According to DFT-PBEsol, a Bi atom occupying a Pb lattice site (BiPb) in PbO (I4/m, no. 87) (1 out of 12) (remark: doubtful: it includes the strain energy of another functional's geometry) has a substitutional energy of 0.5 eV.

According to r²SCAN+SOC, the Ru5RhPt2(11-20) surface (P3m1, no. 156) (d_slab = 4.1 Å) has a workfunction of 4.7 eV.

According to HSE06+D3(BJ), a 2D slab of VPtS4 (C2/m, no. 12) (2-layer) has a maximum spin magnetic moment on a single atom of 1.230 μB.

According to DFT-PBEsol, a neutral P vacancy (site 4 of 4) in Ga6P4AsSb (P3m1) (36-atom cell) (remark: doubtful) has a total magnetic moment per cell of 0.227 μB and a maximum spin magnetic moment on a single atom of 0.016 μB.

According to DFT-PBEsol, the MgZn3Se3Te(11-20) surface (R3m, no. 160) (d_slab = 4.1 Å) has a specific surface energy of 0.3 J m⁻².

According to DFT (r2SCAN), Nb4Cu8Al3Ga (I4/mmm, no. 139) has a formation energy of -0.1 eV per atom.

At the DFT-PBEsol level, a neutral Yb vacancy in Yb4As3 (I-43d) (28-atom cell) shows a DOS within ~0.4 eV of EF of 0.655 states/eV per atom.

According to rev-vdW-DF2, Zr2AlSi2 (Immm, no. 71) (remark: doubtful: it includes the strain energy of another functional's geometry) has a formation energy of -0.8 eV per atom.

According to hybrid DFT (HSE06), the (010) surface of Ag5In2Sn2 (P-1) (10.1 Å film) (remark: doubtful: it includes the strain energy of another functional's geometry) has a specific surface energy of 0.5 J m⁻².

According to vdW-DF-cx, a Hf atom occupying a Zr lattice site (HfZr) (14-fold site) in MgZr6N (P-1, no. 2) (1 out of 18) has a DOS within ~0.4 eV of EF of 0.978 states/eV per atom.

According to DFT-PBEsol, a neutral vacant Mn site (VMn) in Hf2MnIr (Fm-3m, no. 225) (pure-element reservoirs, 32-atom supercell) has a formation energy of 0.6 eV.

At the DFT (r2SCAN) level, PdNi3GeSi (P3m1, no. 156) shows a unit cell dimension a of 3.959 Å, a cell length c of 5.298 Å, a crystallographic density Dx of 8.848 g/cm^3, a mean nearest-neighbour distance of 2.384 Å and a minimum atomic pair distance r_min of 2.286 Å.

According to DFT (r2SCAN), the (010) surface of Sc3NO3 (P21/m) (6.3 Å film) has an ionization energy of 5.0 eV.

At the DFT (r2SCAN) level, YIrSi3 (I4mm, no. 107) shows an average volume per atom of 17 Å^3/atom.

At the DFT (r2SCAN) level, a Sb atom occupying a Mn lattice site (SbMn) in Na2PbMnCl6 (R3, no. 146) (1 out of 4) shows a unit cell dimension a of 6.939 Å, a cell length c of 19.02 Å, an average bond length at the dopant site (6 nearest neighbors) of 2.818 Å and a ΔV_atom/V_atom of 2.661 %.

According to DFT (r2SCAN), Ta substituting for Zr in ZrCoSi (Pnma) (1 in 8) has a unit cell dimension a of 6.413 Å, a cell parameter along the b axis of 3.810 Å, a cell length c of 7.077 Å, an average bond length at the dopant site (16 nearest neighbors) of 2.951 Å and a ΔV_atom/V_atom of -1.519 %.

According to DFT-PBEsol, a neutral vacant Mo site (VMo) in TiMoNi2Al4 (Pmm2, no. 25) (simulation box of 32 atoms) has a DOS within ~0.4 eV of EF of 0.676 states/eV per atom, a DOS spin polarization near EF of 2.34 %, a total magnetic moment per cell of 0.941 μB and a maximum spin magnetic moment on a single atom of 0.129 μB.

According to DFT-PBEsol, the HgZn3STe3(11-20) surface (P3m1, no. 156) (d_slab = 8.5 Å) has a calculated electronic band gap of 1.5 eV.

At the hybrid DFT (HSE06) level, BeCdSnPbAs4 (I-4, no. 82) (remark: doubtful: it includes the strain energy of another functional's geometry) shows a formation energy of -0.1 eV per atom.

According to DFT-PBEsol, the ScFe4Si2(001) surface (P4_2/mnm, no. 136) (d_slab = 7.4 Å) has a workfunction of 4.7 eV.

According to r²SCAN+rVV10, V5RuGa2 (P-4m2, no. 115) has a DOS within ~0.4 eV of EF of 0.950 states/eV per atom.

At the r²SCAN+D3(BJ) level, a 2D slab of At2Br (C2, no. 5) (2-layer) shows a cleavage energy Ecl of 0.2 J m⁻².

At the DFT-PBEsol level, neutral interstitial Pb (Pb_i) in Pb2CdSSe2 (I4mm, no. 107) (pure-element reservoirs, 30-atom supercell) shows a formation energy of 3.0 eV.

According to hybrid DFT (HSE06), LaTa2Si2C (P4/mmm) has a DOS within ~0.4 eV of EF of 0.402 states/eV per atom.